Computed values

According to r2SCAN on HSE06 geometries, Li on Ga's site next to interstitial F in wurtzite GaN in P63mc (charge -2, spin 1/2, about Cs symmetry, nucleus: N with 3 Ga at 1.88 to 1.93 Å, with the most spin) (remark: in a test radical the isotropic part was over 25% off the all-electron value) has a ¹⁴N isotropic hyperfine coupling constant of 60.6 MHz and a ¹⁴N dipolar HFCC A_dip (A∥ = A_iso + 2A_dip) of 38.6 MHz. According to r2SCAN on HSE06 geometries, Mn on B's site in BN in F-43m (charge 0, spin 2, about D2d symmetry, nucleus: N with 4 B at 1.56 to 1.58 Å, 3.01 Å from the atom with the most spin, mean of 12 alike) (remark: the ground state is unsure; in a test radical the isotropic part was over 25% off the all-electron value) has a ¹⁴N isotropic hyperfine coupling constant of 0.24 MHz and a ¹⁴N dipolar HFCC A_dip (A∥ = A_iso + 2A_dip) of 0.22 MHz. According to PBEsol on HSE06 geometries, an Y_Al center in wurtzite AlN (charge +1, spin 1/2, about Cs symmetry, nucleus: N with 4 Al at 1.85 to 1.91 Å, 2.78 Å from the atom with the most spin, mean of 2 alike) has a ¹⁴N isotropic hyperfine coupling constant of 1.23 MHz, a ¹⁴N dipolar HFCC A_dip (A∥ = A_iso + 2A_dip) of 3.47 MHz, a ¹⁴N NQCC of 0.15 MHz and a ∫(ρ↑ − ρ↓) dV over the atom's Voronoi cell of 0.066 electrons. According to PBEsol on HSE06 geometries, the Si_N–Mg_Si center in beta-Si3N4 in P63/m, No. 176 (charge 0, spin 1/2, on the N site with 3 Si at a mean 1.73 Å, about Cs symmetry, nucleus: N with 3 Si at 1.72 to 1.74 Å, 3.68 Å from the atom with the most spin, mean of 2 alike) has a ¹⁴N isotropic hyperfine coupling constant of 9.38 MHz, a ¹⁴N dipolar HFCC A_dip (A∥ = A_iso + 2A_dip) of 1.06 MHz, a ¹⁴N NQCC of -2.04 MHz and a ∫(ρ↑ − ρ↓) dV over the atom's Voronoi cell of 0.021 electrons. At the HSE level, Ca on Zr's site next to N on O's site in monoclinic ZrO2 in P21/c (charge +2, spin 1/2, on the O site with 3 Zr at a mean 2.09 Å, about C1 symmetry, nucleus: N with 2 O at 1.33 to 1.37 Å, 2 Zr at 2.48 to 2.58 Å and 1 Ca at 2.94 Å, part of the defect and with the most spin) shows a ¹⁴N isotropic hyperfine coupling constant of 41.4 MHz, a ¹⁴N dipolar HFCC A_dip (A∥ = A_iso + 2A_dip) of 40.2 MHz, a ¹⁴N NQCC of 4.90 MHz, a η of 0.39, a ∫(ρ↑ − ρ↓) dV over the atom's Voronoi cell of 0.650 electrons and an integrated s spin density inside the atomic PAW sphere of 0.022 electrons. According to HSE, the S_O–N_O center in wurtzite ZnO in P63mc, No. 186 (charge +2, spin 1/2, about C1 symmetry, nucleus: N with 1 S at 1.67 Å and 3 Zn at 2.05 to 2.09 Å, part of the defect and with the most spin) has a ¹⁴N isotropic hyperfine coupling constant of 16.6 MHz, a ¹⁴N dipolar HFCC A_dip (A∥ = A_iso + 2A_dip) of 22.2 MHz, a ¹⁴N NQCC of -4.93 MHz, a η of 0.28, a ∫(ρ↑ − ρ↓) dV over the atom's Voronoi cell of 0.421 electrons and an integrated s spin density inside the atomic PAW sphere of 0.011 electrons. At the PBEsol on HSE06 geometries level, the Sr_Hf–N_O center in ordered Hf0.5Zr0.5O2 in Pc, No. 7 (polar orthorhombic phase, Hf and Zr in alternate (001) planes, charge 0, spin 1/2, on the O site with 2 Hf and 1 Zr at a mean 2.11 Å, about C1 symmetry, nucleus: N with 1 O at 1.38 Å, 1 Hf at 2.17 Å, 1 Zr at 2.19 Å and 1 Sr at 2.70 Å, part of the defect and with the most spin) shows a ¹⁴N isotropic hyperfine coupling constant of 17.4 MHz, a ¹⁴N dipolar HFCC A_dip (A∥ = A_iso + 2A_dip) of 34.7 MHz, a ¹⁴N NQCC of -6.08 MHz and a ∫(ρ↑ − ρ↓) dV over the atom's Voronoi cell of 0.670 electrons. At the PBEsol on HSE06 geometries level, the N_O–N_O center in MgO in Fm-3m, No. 225 (charge +1, spin 1/2, about D2h symmetry, nucleus: N with 1 N at 1.47 Å and 4 Mg at 1.97 to 2.25 Å, part of the defect and with the most spin, mean of 2 alike) (remark: this charge is never the stable one) shows a ¹⁴N isotropic hyperfine coupling constant of 7.65 MHz, a ¹⁴N dipolar HFCC A_dip (A∥ = A_iso + 2A_dip) of 20.6 MHz, a ¹⁴N NQCC of -5.33 MHz and a ∫(ρ↑ − ρ↓) dV over the atom's Voronoi cell of 0.407 electrons. According to PBEsol on HSE06 geometries, N on O's site next to Y on La's site in hexagonal La2O3 in P-3m1 (charge 0, spin 1/2, on the O site with 6 La at a mean 2.73 Å, about Cs symmetry, nucleus: N with 1 Y at 2.69 Å, 5 La at 2.71 to 2.87 Å and 2 O at 3.05 Å, part of the defect and with the most spin) has a ¹⁴N isotropic hyperfine coupling constant of 13.4 MHz, a ¹⁴N dipolar HFCC A_dip (A∥ = A_iso + 2A_dip) of 33.0 MHz, a ¹⁴N NQCC of 5.75 MHz and a ∫(ρ↑ − ρ↓) dV over the atom's Voronoi cell of 0.837 electrons. According to HSE, the N_i–Nb_Hf center in monoclinic HfO2 in P21/c, No. 14 (charge +1, spin 1/2, about C1 symmetry, nucleus: N with 1 O at 1.33 Å, 1 Nb at 2.09 Å and 2 Hf at 2.21 to 2.46 Å, part of the defect and with the most spin) (remark: this charge is never the stable one) has a ¹⁴N isotropic hyperfine coupling constant of 17.8 MHz, a ¹⁴N dipolar HFCC A_dip (A∥ = A_iso + 2A_dip) of 29.5 MHz, a ∫(ρ↑ − ρ↓) dV over the atom's Voronoi cell of 0.553 electrons, an integrated s spin density inside the atomic PAW sphere of 0.013 electrons and a p-projected spin magnetization within the atom's PAW sphere of 0.373 electrons. According to r2SCAN on HSE06 geometries, B on Si's site next to N on O's site in HfSiO4 in I41/amd (charge -1, spin 1/2, about Cs symmetry, nucleus: N with 1 B at 1.55 Å and 2 Hf at 2.18 to 2.24 Å, part of the defect and with the most spin) (remark: in a test radical the isotropic part was over 25% off the all-electron value) has a ¹⁴N isotropic hyperfine coupling constant of 49.7 MHz and a ¹⁴N dipolar HFCC A_dip (A∥ = A_iso + 2A_dip) of 38.8 MHz. According to r2SCAN on HSE06 geometries, the Cu_i–N_O center in alpha-Al2O3 in R-3c, No. 167 (charge -1, spin 1/2, about C1 symmetry, nucleus: N with 4 Al at 1.86 to 2.01 Å and 1 Cu at 1.93 Å, part of the defect, 3.79 Å from the atom with the most spin) (remark: this charge is never the stable one; in a test radical the isotropic part was over 25% off the all-electron value) has a ¹⁴N isotropic hyperfine coupling constant of 5.63 MHz and a ¹⁴N dipolar HFCC A_dip (A∥ = A_iso + 2A_dip) of 0.71 MHz. At the HSE level, the O_i–N_Ge center in Ge-I (at the measured lattice, charge 0, spin 1/2, about C1 symmetry, nucleus: N with 3 Ge at 1.92 to 1.97 Å, part of the defect, 3.03 Å from the atom with the most spin) shows a ¹⁴N isotropic hyperfine coupling constant of 38.2 MHz, a ¹⁴N dipolar HFCC A_dip (A∥ = A_iso + 2A_dip) of 3.87 MHz, a ¹⁴N NQCC of -3.73 MHz, a η of 0.31, a ∫(ρ↑ − ρ↓) dV over the atom's Voronoi cell of 0.096 electrons and an integrated s spin density inside the atomic PAW sphere of 0.013 electrons. At the r2SCAN on HSE06 geometries level, the Zr_Si–N_O center in alpha-quartz SiO2 (charge +2, spin 1/2, about C1 symmetry, nucleus: N with 1 O at 1.32 Å, 1 Si at 1.79 Å and 1 Zr at 2.17 Å, part of the defect and with the most spin) (remark: in a test radical the isotropic part was over 25% off the all-electron value) shows a ¹⁴N isotropic hyperfine coupling constant of 46.5 MHz and a ¹⁴N dipolar HFCC A_dip (A∥ = A_iso + 2A_dip) of 32.0 MHz. At the PBEsol on HSE06 geometries level, the O_N–N_O center in sinoite (Si2N2O) (charge -1, spin 1/2, about C1 symmetry, nucleus: N with 3 Si at 1.72 to 1.75 Å, 1.75 Å from the atom with the most spin, the lower in isotropic coupling's size of 2 such) (remark: this charge is never the stable one) shows a ¹⁴N isotropic hyperfine coupling constant of 24.6 MHz, a ¹⁴N dipolar HFCC A_dip (A∥ = A_iso + 2A_dip) of 2.69 MHz, a ¹⁴N NQCC of -2.00 MHz and a ∫(ρ↑ − ρ↓) dV over the atom's Voronoi cell of 0.060 electrons.